- AuCu3-type YSn3, at the lattice parameters of YPb3: PET-MAD-S 1.6 (machine-learned potential) c11 43.15 GPa, c12 45.04 GPa, c44 9.04 GPa
- NaTaS3 (R3c): PET-OMAD-S+D3(BJ) (machine-learned potential) (remark: doubtful: the cell is unstable against strain in DFT) c11 101.5 GPa, c12 78.00 GPa, c13 43.99 GPa, c33 81.12 GPa, c44 -5.23 GPa
- PbGeCS (P3m1): PBE+D3 c11 186.4 GPa, c12 43.79 GPa, c13 8.43 GPa, c33 32.01 GPa, c44 -10.05 GPa
- CrAuZn2 (No. 123): PET-OMat-S (machine-learned potential) (remark: not the ground state) c11 89.13 GPa, c12 90.92 GPa, c13 79.27 GPa, c33 160.6 GPa, c44 55.51 GPa
- AgInSn (No. 107): MACE-MPA-0 (machine-learned potential) c11 65.91 GPa, c12 40.60 GPa, c13 37.60 GPa, c33 54.19 GPa, c44 -1.49 GPa
- ordered ScVGe0.5Si0.5 (No. 99): PET-OMat-S (machine-learned potential) c11 122.2 GPa, c12 129.8 GPa, c13 70.49 GPa, c33 214.4 GPa, c44 65.68 GPa
- KAg2BN2 (No. 139): PET-OMat-S (machine-learned potential) c11 62.00 GPa, c12 68.13 GPa, c13 60.33 GPa, c33 114.1 GPa, c44 9.30 GPa
- Au3Pd4Sn2 (No. 164): GGA-PBEsol c11 109.2 GPa, c12 115.8 GPa, c13 113.5 GPa, c33 170.3 GPa, c44 53.81 GPa
- silver (No. 139): GGA-PBEsol (remark: doubtful: the cell is unstable against strain in DFT) c11 109.3 GPa, c12 126.5 GPa, c13 113.5 GPa, c33 136.6 GPa, c44 69.14 GPa
- CdAg (No. 221): SevenNet-l3i5 (machine-learned potential) c11 72.03 GPa, c12 79.70 GPa, c44 22.47 GPa
- Ba2Hf2P3Br3 (P-6m2): PET-MAD-S 1.6 (machine-learned potential) c11 51.66 GPa, c12 33.54 GPa, c13 17.27 GPa, c33 59.87 GPa, c44 -18.94 GPa
- Ta3Sb2 (R-3m): MACE-MPA-0 (machine-learned potential) c11 193.4 GPa, c12 136.9 GPa, c13 84.10 GPa, c33 159.0 GPa, c44 8.66 GPa
- ordered CuCl0.5I0.5 (No. 166): PET-OMat-S (machine-learned potential) c11 60.10 GPa, c12 49.00 GPa, c13 32.82 GPa, c33 69.95 GPa, c44 -3.61 GPa
- BaCdMoWO8 (I-4): PET-OMAD-S (machine-learned potential) c11 117.1 GPa, c12 59.69 GPa, c13 58.58 GPa, c33 92.82 GPa, c44 -12.08 GPa
- Sc2AuSn (No. 216): PET-MAD-S 1.6 (machine-learned potential) c11 41.34 GPa, c12 102.7 GPa, c44 -1.17 GPa
- GdInPb (No. 194): PET-OMat-S (machine-learned potential) c11 47.45 GPa, c12 70.98 GPa, c13 22.51 GPa, c33 70.43 GPa, c44 17.83 GPa
- AuPdZn2 (No. 225): MACE-MPA-0 (machine-learned potential) c11 121.9 GPa, c12 122.8 GPa, c44 59.84 GPa
- PdAg2Sn (No. 225): SevenNet-l3i5 (machine-learned potential) (remark: doubtful: the cell is unstable against strain in DFT) c11 84.22 GPa, c12 110.2 GPa, c44 41.15 GPa
- ilmenite-type silver antimonate: GGA-PBEsol (remark: doubtful: the cell is unstable against strain in DFT) c11 201.7 GPa, c12 115.2 GPa, c13 72.94 GPa, c33 104.9 GPa, c44 -9.65 GPa
- ZrSiCSn (No. 156): PET-OMat-S (machine-learned potential) (remark: doubtful: the cell's symmetry or starting geometry may have kept it from a lower structure) c11 130.0 GPa, c12 63.92 GPa, c13 50.37 GPa, c33 245.1 GPa, c44 -42.37 GPa
- Mg3Cu2P2S (P4/mmm): PET-OMAD-S (machine-learned potential) c11 145.4 GPa, c12 49.73 GPa, c13 55.56 GPa, c33 130.4 GPa, c44 -1.23 GPa
- YGa3Al2N6 (P3m1): PET-MAD-S 1.6 (machine-learned potential) c11 308.3 GPa, c12 105.8 GPa, c13 98.88 GPa, c33 344.5 GPa, c44 -182.2 GPa
- ZnPtAgGa (No. 216): MACE-MPA-0 (machine-learned potential) c11 86.16 GPa, c12 127.1 GPa, c44 11.65 GPa
- CdSnO2 (P4mm), at 2 GPa: PBE+D3(BJ) c11 51.87 GPa, c12 84.59 GPa, c13 32.38 GPa, c33 42.73 GPa, c44 -17.19 GPa